When GaAs (F$\bar{4}$3m) (tensile axis ∥ [221], all other σ$_{ij}$ = 0) is calculated with r2SCAN, the minimum Ga–As distance at maximum stress among atoms that are neighbors in the unstrained crystal is 2.45 Å and the maximum Ga–As bond length at peak stress (bonds as defined in the unstrained crystal) is 2.80 Å.
We ran a collision-limit estimate on PBE0-D3(BJ) with Lindemann falloff on the gas-phase reaction CH3C(CH3)C(CH3)CH3 → CH3C(CH2)C(CH3)CH3 + H (remark: not checked against measurements) and found that its log10 of an upper bound on the rate constant in s⁻¹ at 300 °C, in 100 Pa of N$_{2}$ is -14.0.
We ran HSE06-D3(BJ)//r²SCAN+rVV10 on MoCl5 adsorbed on a full inhibitor layer of butanethiol (bound by BuSH + OH* → C4H9S* + H2O; 2.7 per nm²), less one molecule per cell, on amorphous TiO$_{2}$ surface bearing 4.1 OH groups per nm² (A = 1.46 nm² per cell) (remark: not checked against measurements; one patch of a glass that a learned potential made) and found that its ΔE$_{ads}$ for the molecularly adsorbed state (negative = stable) is -1.97 eV.
We ran ωB97M-V without VV10//ωB97X-D3(BJ) on gaseous ZnEt(SiMe3) (name: ethyl(trimethylsilyl)zinc) (remark: not checked against measurements) and found that its mean static electronic polarisability is 18.2 Å^3.
We ran scalar-relativistic r²SCAN on an isolated Ru⁰–Au⁰ atom pair (lowest electronic state located, positive if the negative end points away from Au) and found that its dipole moment at R = 1.5 Å is 0.17 D, its dipole moment at R = 1.6 Å is 0.33 D, its dipole moment at R = 1.8 Å is -1.08 D, its dipole moment at R = 2 Å is -1.52 D, its dipole moment at R = 2.2 Å is -1.96 D and its dipole moment at R = 2.4 Å is -2.42 D.
We ran rev-vdW-DF2//r²SCAN+rVV10 on the etch reaction ZrF4(s) + CF3COOH(g) → ZrF3(CF3COO)(g) + HF(g) of bulk ZrF4 (C2/c) (remark: only r2SCAN+rVV10 has a lab check's verdict) and found that its overall reaction energy per atom removed is 2.21 eV.
When a surface Si atom (bonded to O and 2 C, and to O of the adsorbate; 1.3 Å below the adsorbate-free surface's top heavy atom) beside reacted acetic acid (turned into C3H7O2 (with CH3 from the slab, on Si)) on amorphous SiO2 with 2.1 OSiMe3 and 2.1 OH per nm² (adsorbed at a surface density of 0.69 × 10¹⁴ per cm²) is calculated with r²SCAN ΔSCF on r²SCAN+rVV10 geometries (remark: its lab check passed, but had no case like this; one small patch, and a learned potential made the glass; the surface is metastable, as it has a lower form; other products may be lower), the binding energy E$_{b}$ of the silicon 2p3/2 level with respect to the vacuum level of the surface without adsorbates (calibrated to one measured line) is 106.20 eV, the silicon 2p3/2 core-electron binding energy shift (ΔCEBE) from the same level in the substrate is -2.19 eV, the Si 2p3/2 CLS in the initial-state approximation, relative to the substrate peak is -1.99 eV and the Si 2p3/2 final-state shift vs. the substrate line is -0.20 eV.
When N lattice sites left vacant at random in Ta$_{2}$N (P$\bar{3}$m1) (18% of N sites, equivalent to 6.1 per 100 total lattice sites) is calculated with r²SCAN on PBEsol geometries (remark: a cell changed shape, which a film might not allow), the approx. Ta share of PDOS(E$_{F}$) is 96 % and the approx. N share of PDOS(E$_{F}$) is 4 %.